Within DFT-LDA, Mn incorporated on the Ni sublattice (Mn_Ni) (site 2 of 2) in tetragonal CuNi2Pt4Co in P4mm (x_Mn = 25%) is found to have a mean density of states in a window of roughly ±0.4 eV centred on E_F of 1.190 states/eV per atom, a spin polarization around the Fermi energy of -11.21 %, a total magnetization of the cell of 9.675 μ_B and a max. atomic spin moment m_s of 2.939 μ_B. Within PBEsol+DMFT, Ta2PdS6 in C2/m is found to have a largest paramagnetic-state d-shell local moment at long times of 0.017 μ_B and a maximum equal-time d-shell moment of 0.850 μ_B. Within HISS, Co incorporated on the Pt sublattice (Co_Pt) (4-fold site) in orthorhombic CuPt3Ba2Ge4 in C222 (substituted fraction x = 1/9) is found to have a mean density of states in a window of roughly ±0.4 eV centred on E_F of 0.362 states/eV per atom. Sb incorporated on the C sublattice (Sb_C) in rhombohedral β-CuCNS (substituted fraction x = 1/8) was studied in MACE-MPA-0 (machine-learned potential) (remark: doubtful), where its ΔE_sub equals 1.85 eV.